Simulation summary

When GeIn2N4Zn (space group No. 121) is calculated with DD-RSH-CAM with spin-orbit coupling, the computed band gap is 1.65 eV.
We ran HSE on Ga3SiCN3 (space group Pm) and found that its computed band gap is 3.85 eV.